Simulation summary

| Crystal | Case | Method | Remark | Transition-state energy (relative to the separated reactants) [eV] | Activation barrier (from the adsorbed state) [eV] | Reaction energy (from the separated reactants to the adsorbed products) [eV] | Reaction energy (from the separated reactants to the separated products) [eV] |
|---|---|---|---|---|---|---|---|
| non-crystalline SiO$_{2}$ with 4.1 surface OH groups per square nanometer | reaction [C2H3O2]* + Hf(NO3)4 → NO3* + [C2H3O2]Hf(NO3)3 at a full inhibitor layer of acetic acid (bound by AcOH + OH* → C2H3O2* + H2O; 3.4 per nm²), less one molecule per cell,, 1.45 nm² cell | r2SCAN+rVV10 | not checked against measurements; one patch of a glass that a learned potential made; the slab has a lower form | 0.53 | 2.02 | -0.53 | 0.08 |